Computed values

alpha-gallium nitride, B substitutional on Ga next to a Ca substitutional on Ga, charge 0, Cs symmetry, local vibrational mode: the 2nd highest of 9; RPBE at r²SCAN's lattice; harmonic wavenumber ν̃: 936 cm-1
a-SiO$_2$ (4.1 OH/nm²), band of the C-H stretch of CH3 bonded to C (one mode per cell) at the reacting site before the step (O)2Hf(NEtMe)2* + H2O → (O)2Hf(NEtMe)(OH)* + HNEtMe (earlier: Hf(NEtMe)4 binds at O-H and loses NEtMe as HNEtMe, then the grafted group loses NEtMe as HNEtMe to another O-H), 1.5 nm² cell; DFT (PBEsol) (remark: such values missed their lab check in r2SCAN+rVV10; one small patch, and a learned potential made the glass); band position (harmonic approximation): 2999 cm-1
otherwise clean Si(001)-2×1, band of the bend of SiH bonded to three Si (2 modes per cell) at the reacting site before the step Br* + H* → HBr(g) (at the two atoms of one dimer (Si-Br and Si-H)), 2.4 nm² cell; r²SCAN+rVV10; intensity-weighted band center in the harmonic approximation: 619 cm-1; harmonic frequency with H replaced by D: 457 cm-1
Mo(110), with half a layer of O in threefold hollows (2×1), band of the in-plane vibration of H bonded to three Mo (mixed with the up-and-down vibration of H bonded to three Mo; the higher in wavenumber of 2 such; 2 modes per cell) at the reacting site after the step H2 → H* + H* (H2 dissociates at a bond to H), 1.1 nm² cell; rev-vdW-DF2 (remark: such values missed their lab check in r2SCAN+rVV10; the product may have lower forms); intensity-weighted band center in the harmonic approximation: 835 cm-1
amorphous InGaZnO4 with 6.9 OH per nm², band of the bend of OH bonded to Ga (mixed with the bend of OH bonded to two Zn; one mode per cell) at the reacting site before the step O-AlCl2* + H2O → O-AlCl(OH)* + HCl (earlier: AlCl3 monomer binds at O-H and loses Cl as HCl), 1.2 nm² cell; r²SCAN+rVV10 (remark: such values missed their lab check in r2SCAN+rVV10; one small patch, and a learned potential made the glass); band position (harmonic approximation): 819 cm-1
wurtzite aluminum nitride, B substitutional on Al next to a Ge substitutional on Al, charge +1, Cs symmetry, local vibrational mode: the highest of 2, mostly of atoms other than the defect's B, in a phonon gap; HSE06 at r²SCAN's lattice (remark: its lab check passed, but had no case like this); harmonic wavenumber ν̃: 607 cm-1
chlorinated α-Al2O3(0001), with 5.1 terminal Cl and 5.1 bridging OH per nm², band of the bend of OH bonded to three Al (mixed with the antisymmetric Al-O stretch of OH bonded to three Al; the lower in wavenumber of 2 such; 7 modes per cell), 1.4 nm² cell; rev-vdW-DF2 (remark: such values missed their lab check in r2SCAN+rVV10; less sure, as it couples to atoms that were held); intensity-weighted band center in the harmonic approximation: 676 cm-1
cubic calcium fluoride, Y substitutional on Ca next to an interstitial H atom, charge 0, C4v symmetry, local vibrational mode: the highest of 3, mainly a stretch of Y-H; HSE06 at r²SCAN's lattice; harmonic wavenumber ν̃: 1068 cm-1
cubic yttria (space group Ia$\bar{3}$), F substitutional on O next to a Si substitutional on Y, charge -2, C1 symmetry, local vibrational mode: the 2nd highest of 2 found about its light atoms, mainly a stretch of O-Si; DFT (r2SCAN) (remark: its lab check passed, but had no case like this; the structure may be metastable in r2SCAN; may lie within the host's longitudinal optical band); harmonic wavenumber ν̃: 635 cm-1; harmonic vibrational frequency with silicon-30 substituted for the defect's silicon-28 atom: 633 cm-1
cubic gallium phosphide, Si substitutional on Ga next to an interstitial H atom, charge 0, C3v symmetry, local vibrational mode: the 2nd highest of 4, a bend or wag of H across its bond to Si, 2-fold degenerate; DFT (r2SCAN); harmonic wavenumber ν̃: 960 cm-1; harmonic frequency calculated in the 64-atom host supercell with one k-point: 980 cm-1; harmonic vibrational frequency of the deuterated defect (H → D): 687 cm-1
one-third dissociated H$_2$S monolayer on zinc-blende ZnS(110) (one molecule per surface Zn, fragments SH and H), band of the symmetric C-H stretch of CH3 bonded to Si (3 modes per cell) at the reacting site after the step S-H* + SiMe3(NMe2) → S-SiMe3* + HNMe2, 1.2 nm² cell; rev-vdW-DF2 (remark: the product may have lower forms); intensity-weighted band center in the harmonic approximation: 2933 cm-1
beta-Si3N4 (space group P63/m), Ge on Si's site next to Mg on Si's site, charge -1, Cs symmetry, local vibrational mode: the 2nd highest of 2, mostly of atoms other than the defect's Mg; RPBE at r²SCAN's lattice; harmonic wavenumber ν̃: 1189 cm-1
clean (111) surface of iridium, band of the symmetric Ir-Si stretch of SiH bonded to three Ir (mixed with the bend of IrH bonded to 9 Ir and Si; 2 modes per cell) at the reacting site after the step SiH2Cl* → SiH2* + Cl* (earlier: SiH2Cl2 dissociates at its bond to Cl), 1.0 nm² cell; DFT (PBEsol) (remark: such values missed their lab check in r2SCAN+rVV10; one H had left the Si atom beforehand, which the equation doesn't show; the product may have lower forms); intensity-weighted band center in the harmonic approximation: 432 cm-1
4H-silicon carbide (space group P6$_3$mc), Mg substitutional on Si next to a P substitutional on Si, 4H polytype, charge -1, C1 symmetry, local vibrational mode: the 2nd highest of 2, mostly of atoms other than the defect's P, in a phonon gap; HSE06 at r²SCAN's lattice (remark: its lab check passed, but had no case like this); harmonic wavenumber ν̃: 677 cm-1
hydroxylated anatase TiO$_2$(001) with 4.7 terminal OH groups per nm², band of the Ti-O stretch of OH bonded to Ti (the lower in wavenumber of 2 such; 3 modes per cell), 1.3 nm² cell; DFT (PBEsol) (remark: such values missed their lab check in r2SCAN+rVV10; the real surface's full reconstruction is left out); intensity-weighted band center in the harmonic approximation: 632 cm-1
clean (0001) surface of ruthenium, band of the C-O stretch of O bonded to C and Ru (the higher in wavenumber of 2 such; one mode per cell) at the reacting site after the step W(CO)6 → W(CO)5* + CO*, 1.0 nm² cell; r²SCAN+rVV10 (remark: such values missed their lab check in r2SCAN+rVV10; the product may have lower forms); band position (harmonic approximation): 1564 cm-1
zinc-blende indium phosphide (space group F$\bar{4}$3m), Mg substitutional on In next to an O substitutional on P, charge 0, C3v symmetry, local vibrational mode: the 2nd highest of 4, 2-fold degenerate, in a phonon gap; RPBE at r²SCAN's lattice (remark: its lab check passed, but had no case like this); harmonic frequency calculated in the 64-atom host supercell with one k-point: 262 cm-1
a-HfO$_2$ (6.7 OH/nm²), band of the bend of OH bonded to two Hf (the 4th highest in wavenumber of 5 such; one mode per cell) at the reacting site after the step O-H* + O-HfCl3* → (O)2HfCl2* + HCl (earlier: HfCl4 binds at O-H and loses Cl as HCl), 1.2 nm² cell; DFT (PBEsol) (remark: such values missed their lab check in r2SCAN+rVV10; one small patch, and a learned potential made the glass; the product may have lower forms); band position (harmonic approximation): 728 cm-1
diamond-cubic Ge (space group Fd-3m), C on Ge's site next to N on Ge's site, at the measured lattice, charge 0, C3v symmetry, local vibrational mode: the 3rd highest of 3; DFT (r2SCAN) (remark: the cell may be too small); harmonic wavenumber ν̃: 325 cm-1; harmonic frequency calculated in the 64-atom host supercell with one k-point: 328 cm-1; harmonic vibrational wavenumber after ¹²C → ¹³C isotopic substitution of the defect's C: 315 cm-1; harmonic LVM frequency (defect nitrogen as ¹⁵N instead of ¹⁴N): 325 cm-1
C (space group Fd-3m), As on C's site next to interstitial C, charge -1, Cs symmetry, local vibrational mode: the 4th highest of 5 found about its light atoms, mostly of atoms other than the defect's C; DFT (r2SCAN) (remark: the defect has a further local mode, which wasn't calculated); harmonic wavenumber ν̃: 1433 cm-1
cubic gallium arsenide, antisite As on the Ga sublattice next to a Si substitutional on Ga, charge +1, Cs symmetry, local vibrational mode: the 3rd highest of 3; DFT (r2SCAN) (remark: the cell may be too small); harmonic wavenumber ν̃: 368 cm-1; harmonic frequency calculated in the 64-atom host supercell with one k-point: 363 cm-1; harmonic vibrational frequency with silicon-30 substituted for the defect's silicon-28 atom: 358 cm-1
rhombohedral LAO (space group R$\bar{3}$c), N substitutional on O next to a N substitutional on O, charge +4, C1 symmetry, local vibrational mode: the only one, mainly a stretch of N-N; DFT (r2SCAN) (remark: its lab check passed, but had no case like this; the structure may be metastable in r2SCAN); harmonic wavenumber ν̃: 2247 cm-1; harmonic frequency with ¹⁵N substituted for ¹⁴N at both N atoms of the defect: 2171 cm-1
wurtzite zinc oxide (space group P6$_3$mc), Li substitutional on Zn next to a Si substitutional on Zn, charge +1, Cs symmetry, local vibrational mode: the 2nd highest of 8 found about its light atoms, mainly a stretch of O-Si; RPBE at r²SCAN's lattice (remark: its lab check passed, but had no case like this; further local modes may be missing); harmonic wavenumber ν̃: 818 cm-1
clean (111) surface of rhodium, band of the bend of CH bonded to two C and Ru (the 5th highest in wavenumber of 6 such; 2 modes per cell) at the reacting site after the step RuCp2 → Ru(C5H5)* + C5H5*, 1.0 nm² cell; DFT (PBEsol) (remark: such values missed their lab check in r2SCAN+rVV10; the product may have lower forms); intensity-weighted band center in the harmonic approximation: 852 cm-1